| crystal | symmetry | case | theory | remark | result |
|---|---|---|---|---|---|
| monoclinic Au1 Pd1 Sb2 Sn6 (100) | No. 5 | 5.8 Å film | r²SCAN | - | average nearest-neighbor distance ⟨dNN⟩ 2.783 Å; z_max − z_min of the slab's atomic positions 3.004 Å; minimum atomic pair distance r_min 2.742 Å |
| cubic Co1 Ga1 Rh1 Zn1 | No. 216 | neutral antisite Ga on the Rh sublattice, 32-atom cell | SOGGA11 | - | N(E) within ~0.4 eV of EF 0.552 states/eV per atom |
| tetragonal Co1 Ir1 (001) | No. 141 | 7.4 Å film | PET-OMat-S (machine-learned potential) | - | γ_surf 2.8 J/m² |
| monoclinic C4 Cr1 Hf4 Ti1 | No. 12 | neutral interstitial N atom, 30-atom cell, from the pure elements | r2SCAN+SOC | doubtful: it includes the strain energy of another functional's geometry | formation enthalpy -3.4 eV |
| orthorhombic Au1 Mg5 Zn2 | No. 69 | neutral Mg vacancy defect (6-fold site), 32-atom cell | r²SCAN | - | N(E) within ~0.4 eV of EF 0.303 states/eV per atom |
| rhombohedral As3 Te4 Y8 Zn1 | No. 166 | Al on the As site, 1 in 6 | r²SCAN | - | substitution energy 3.6 eV |
| tetragonal Au2 Ga1 Sb1 (110) | No. 122 | 8.0 Å film | PET-OMat-S (machine-learned potential) | doubtful: the cells may differ in a second way, such as a distortion that only some of them made, so their differences needn't come from the stated change | γ_surf 0.3 J/m² |
| tetragonal Ba1 S1 Se2 (100) | No. 113 | 14.1 Å film | HSE | - | theoretical direct band gap 2.001 eV |
| trigonal Hf1 S7 Sn3 Te1 | No. 156 | In on the Hf site, 1 in 4 | HSE06+D3(BJ) | - | N(E) within ~0.4 eV of EF 0.119 states/eV per atom |
| Sr4Ca3Au2 | C2/m | (010) surface, 6.2 Å film | r²SCAN | - | vacuum work function 2.7 eV |
| hexagonal Al1 Pt1 Zr1 | No. 189 | - | rMGGAC | doubtful: the cells may differ in a second way, such as a distortion that only some of them made, so their differences needn't come from the stated change | R(589 nm) 53.53 %; index of refraction n for 589 nm light 3.422; extinction coefficient at 589 nm 3.147; index of refraction n for 193 nm light 1.790; extinction coefficient at 193 nm 2.075 |
| rhombohedral Mg2 Pt3 Si1 | No. 166 | - | N12 | - | theoretical Eg 0.0 eV |
| Ni4Cu | C2/m | - | r²SCAN | - | K0 205 GPa |
| orthorhombic Cl2 Cu1 Li4 N1 | No. 71 | - | GGA-PBEsol | without LO-TO splitting | highest phonon wavenumber at q = 0 (without LO–TO splitting) 818 1/cm |
| tetragonal Pd1 Rh4 V5 | No. 123 | Ti on the vanadium site (site 1 of 3), 10% Ti | GGA-PBEsol | - | N(E) within ~0.4 eV of EF 1.090 states/eV per atom |
| orthorhombic Ca5 Ge1 Pd2 | No. 69 | Cu on the Pd site, 1 in 8 | HSE | - | substitution energy 1.5 eV |
| Zn2SiO4 | I-42d | V substituting for Si, 1 in 4 | DD-r2SCANH | - | theoretical ε(lowest unoccupied) − ε(highest occupied) 4.690 eV; total spin magnetic moment of the cell 1 Bohr magnetons; maximum site-projected spin moment 0.831 Bohr magnetons |
| tetragonal Ag1 Ga1 Te2 | No. 115 | neutral native Ga interstitial, 32-atom cell, from the pure elements | PET-OMat-S (machine-learned potential) | - | formation enthalpy 0.9 eV |
| Ag2PbBr4 | C2/m | (110) surface, 4.2 Å film | HSE03 | doubtful: it includes the strain energy of another functional's geometry | γ_surf 0.2 J/m² |
| tetragonal Sn1 Ti2 (001) | No. 139 | 13.5 Å film | r²SCAN | - | N(E) within ~0.2 eV of EF 1.580 states/eV per atom |
| hexagonal Sn3 Ti5 | No. 193 | Al on the Sn site, 1 in 12 | HSEsol | - | N(E) within ~0.4 eV of EF 0.489 states/eV per atom |
| tetragonal Pt4 Sr3 Zn4 | No. 121 | neutral native Pt interstitial, 33-atom cell | HSE | - | N(E) within ~0.4 eV of EF 0.282 states/eV per atom |
| monoclinic Ca2 Sr1 Zn9 | No. 12 | Sc on the Ca site, 1 in 6 | r2SCAN+D3(BJ)-ATM | - | N(E) within ~0.4 eV of EF 0.401 states/eV per atom |
| orthorhombic Al1 La1 Zn1 (100) | No. 44 | 9.2 Å film | GGA-PBEsol | - | vacuum work function 3.5 eV |
| trigonal Mg1 Sb4 Te7 | No. 164 | neutral Mg vacancy defect, 48-atom cell, from the pure elements | PET-OMat-S+D3(BJ) (machine-learned potential) | - | formation enthalpy 1.9 eV |
| CdI2-type ZrTe2 | - | - | r2SCAN+rVV10 | - | N(E) within ~0.4 eV of EF 0.236 states/eV per atom |
| orthorhombic Al12 Ni1 Ru1 | No. 38 | neutral Al vacancy defect (next to 9 Al and 2 Ni), 28-atom cell | HSE | - | N(E) within ~0.4 eV of EF 0.273 states/eV per atom |
| rhombohedral Ga6 Hf1 Pt1 | No. 166 | neutral native Hf interstitial, 32-atom cell | GGA-PBEsol | - | N(E) within ~0.4 eV of EF 0.346 states/eV per atom |
| orthorhombic Cu2 In1 Sn1 (100) | No. 59 | 6.1 Å film | HSE | doubtful: it includes the strain energy of another functional's geometry | γ_surf 0.9 J/m² |
| tetragonal Pt4 Rh1 V5 | No. 123 | - | optB88-vdW | - | N(E) within ~0.2 eV of EF 0.814 states/eV per atom |
| monoclinic Hf2 Mg3 N6 Ti1 | No. 12 | - | HSE | - | theoretical widest band gap in the vicinity of the Fermi level 1.756 eV; theoretical ε(lowest unoccupied) − ε(highest occupied) 1.756 eV |
| C11b Ti2Pd | - | Pt on the Pd site, 5.56% Pt | TASK | - | N(E) within ~0.4 eV of EF 0.606 states/eV per atom |